First-principles data

Formula & Symmetry & System & Theory & E$_{form}$ [eV per atom] \\
\hline
Cu$_{5}$AlO$_{3}$S & #36 & ISPIN = 1 & r2SCAN+rVV10 & -0.98 \\
Ba$_{2}$Sr$_{3}$O$_{5}$ & #164 & - & DFT (r2SCAN) & -2.87 \\
BiCu$_{4}$O$_{3}$ & #2 & - & r2SCAN+rVV10 & -0.62 \\
Pt$_{3}$Ge$_{5}$ & #14 & ISPIN = 1 & DFT (r2SCAN) & -0.37 \\
ErYO$_{2}$(SeO$_{4}$) & #110 & - & r2SCAN+rVV10 & -2.65 \\
FeIrGa & #12 & - & r2SCAN+rVV10 & -0.30 \\
SrInGaO$_{4}$ & #13 & - & DFT (r2SCAN) & -2.25 \\
Cu$_{2}$TcF$_{6}$ & #162 & - & DFT (r2SCAN) & -1.87 \\